Simulation summary

compound  symmetry  method  elastic stiffness c33 [GPa]  elastic stiffness c44 [GPa]  ν_VRH  aggregate compressional wave velocity V_P [km/s]  transverse elastic wave velocity in the polycrystal [km/s]  Debye temperature (elastic) [K]
CoNiCuAl2  P3m1  PBEsol  310.0  47.03  0.322  6.167  3.162  449.6